[DFT-r2SCAN] magnesium oxide (MgO) (space group P63mc, hexagonal), absolute temperature 300 K: lattice thermal conductivity = 85 W/(m K), isotopically pure lattice thermal conductivity = 95 W/(m K), lattice thermal conductivity in 100 nm grains = 50 W/(m K), lattice thermal diffusivity = 34 mm²/s, isochoric heat capacity = 2.52 MJ/(m³ K), heat capacity weighted anharmonic linewidth percent of frequency = 0.37 [lab value: MgO (Fm-3m): thermal conductivity = 36 W/(m K) (filler material)]